First-principles data

Within DFT (r2SCAN), a neutral Vac_Al center (next to 10 Al and 1 Ni) in Al12NiRu in Amm2, No. 38 (42-atom supercell, elemental reference states) is found to have an E_form of -0.2 eV.